Simulation summary

When ThBiSb [Pnma] is calculated with r2SCAN meta-GGA, the net magnetic moment μ is 0.00 μB/atom.
When iodosodalite (Al3INa4O12Si3) is calculated with r2SCAN meta-GGA, the net magnetic moment μ is 0.00 μB/atom.
We ran r2SCAN meta-GGA on As3La4Te [Cmmm] and found that its net magnetic moment μ is 0.00 μB/atom.
When 1T-CNb2S2 is calculated with r2SCAN+D3, the net magnetic moment μ is 0.00 μB/atom.
When CuHPd [P213] is calculated with r2SCAN meta-GGA, the net magnetic moment μ is 0.00 μB/atom.
When AlNbTi2 [Cmcm] is calculated with r2SCAN+rVV10, the net magnetic moment μ is 0.00 μB/atom.
We ran r2SCAN meta-GGA on GeS2Se2Zn2 [Fmm2] and found that its net magnetic moment μ is 0.00 μB/atom.
We ran r2SCAN+rVV10 on ILaOs [R-3m] and found that its net magnetic moment μ is 0.00 μB/atom.
When Er3Sc [Pm-3m] is calculated with r2SCAN meta-GGA (remark: 4f moments left out), the net magnetic moment μ is 0.00 μB/atom.
When CsGaO2 [P-62c] is calculated with r2SCAN meta-GGA, the net magnetic moment μ is 0.00 μB/atom.
We ran r2SCAN meta-GGA on BaNiO5Tb2 [Immm] (remark: 4f moments left out) and found that its net magnetic moment μ is 0.00 μB/atom.
We ran r2SCAN+rVV10 on K2CuBi [Cmcm] and found that its net magnetic moment μ is 0.00 μB/atom.
When Hg2Nb2O7 [P41212] is calculated with r2SCAN meta-GGA, the net magnetic moment μ is 0.00 μB/atom.
We ran r2SCAN meta-GGA on Mg2Sr Laves phase and found that its net magnetic moment μ is 0.00 μB/atom.
When Rb6(TeO3)TeF2 [P3m1] is calculated with r2SCAN meta-GGA, the net magnetic moment μ is 0.00 μB/atom.
We ran r2SCAN+rVV10 on CaNa2SnTe4 [I-42m] and found that its net magnetic moment μ is 0.00 μB/atom.
When Na2ZnCl4 [Pnma] is calculated with r2SCAN+rVV10, the net magnetic moment μ is 0.00 μB/atom.
We ran r2SCAN meta-GGA on LiZnSi [F-43m] and found that its net magnetic moment μ is 0.00 μB/atom.
We ran HSE06 hybrid DFT on GePtS [P213] and found that its net magnetic moment μ is 0.00 μB/atom.
When CaSnP2Se6 [R3] is calculated with r2SCAN meta-GGA, the net magnetic moment μ is 0.00 μB/atom.
We ran r2SCAN meta-GGA on NiSbZr [P63mc] and found that its net magnetic moment μ is 0.00 μB/atom.
When CuH2Sc [P4/mmm] is calculated with r2SCAN meta-GGA, the net magnetic moment μ is 0.09 μB/atom.
When GeHfPo [P4/nmm] is calculated with rev-vdW-DF2, the net magnetic moment μ is 0.00 μB/atom.
When CReY [P42/mmc] is calculated with r2SCAN+rVV10, the net magnetic moment μ is 0.00 μB/atom.
We ran r2SCAN+rVV10 on K2HfS2F2 [C2/c] and found that its net magnetic moment μ is 0.00 μB/atom.
When BaCdOTe [Cmc21] is calculated with r2SCAN meta-GGA, the net magnetic moment μ is 0.00 μB/atom.
We ran r2SCAN meta-GGA on SrMgF4 (strontium magnesium fluoride) [Cmc21] and found that its net magnetic moment μ is 0.00 μB/atom.
We ran r2SCAN+rVV10 on NaMgPO4 (sodium magnesium phosphate) [P21/c] and found that its net magnetic moment μ is 0.00 μB/atom.
When Cl2I4IrRh [C2] is calculated with r2SCAN+rVV10, the net magnetic moment μ is 0.00 μB/atom.
When BiK3O6Pb3 [R3] is calculated with r2SCAN meta-GGA, the net magnetic moment μ is 0.00 μB/atom.
When LuCuAs2 [P4/nmm] is calculated with r2SCAN meta-GGA, the net magnetic moment μ is 0.00 μB/atom.
We ran r2SCAN+rVV10 on RbGdS2 [R-3m] and found that its net magnetic moment μ is 0.00 μB/atom.